Computed values

* thallium hexafluorosilicate (Tl₂SiF₆) (space group Fm3̄m), gap: HSE06, wavelength: 589, thickness: 500: an independent-particle absorption spectrum (r2SCAN, shifted to HSE06's gap) calculated absorption onset relative to the band gap 0.00 eV, spread of the absorption onset energy E_onset between polarisations 0.00 eV